Computed values

O vacancy near the interface of monoclinic HfO2 with its (001) face on amorphous SiO2, depth 5.9 Å into m-HfO2 measured from interface 1, 3 Hf neighbours / HSE06 (remark: one site in one model; this method missed its lab check) / defect level (-1/-2) measured from the valence band edge of monoclinic HfO2 5.56 eV / thermodynamic transition level (-1/-2) below the monoclinic HfO2 CBM 0.12 eV / (-1/-2) charge transition level above the a-SiO2 VBM 6.12 eV / E_CBM(a-SiO2) − ε(-1/-2) 1.35 eV